First-principles data

## cubic F3GaV in Pm-3m, cubic, +2% (001) biaxial strain
MS1 results
net magnetic moment: 0.00 μB per atom

## MnPd2In in Fm-3m
HSE06 results
net magnetic moment: 1.16 μB per atom

## orthorhombic Fe3Ge4TiY2 in C222, orthorhombic
vdW-DF2 results
net magnetic moment: 0.36 μB per atom

## monoclinic Br2Cl4HOs in C2/m, monoclinic, biaxially strained by -3% in the (100) plane, cell otherwise fixed
HSE06+D3 results
net magnetic moment: 0.38 μB per atom

## tetragonal CaNiO2 in P4/mmm, tetragonal, under 12 GPa pressure
HSE06 results
net magnetic moment: 0.00 μB per atom

## CoNi5 in Cmmm
r2SCAN results
net magnetic moment: 0.91 μB per atom

## rhombohedral Cr2NiO6Sc in R3, rhombohedral
HSE06 results
net magnetic moment: 0.30 μB per atom

## tetragonal Bi2ClGdO4 in P4/mmm, tetragonal, biaxially strained by -3% in the (001) plane, cell otherwise fixed
LDA (VWN) results
net magnetic moment: 0.88 μB per atom

## monoclinic O7Sc2V2 in C2/m, monoclinic, ferromagnetic (110) sheets with alternating magnetization
SOGGA results
net magnetic moment: 0.00 μB per atom

## tetragonal AgFeGa2Ir4 in P4/mmm, tetragonal
SCAN+rVV10 results
net magnetic moment: 0.53 μB per atom

## Cs2MnFeC6N6 in Fm-3m
LDA results
net magnetic moment: 0.31 μB per atom

## SnV2S5Te in P3m1
LDA results
net magnetic moment: 0.13 μB per atom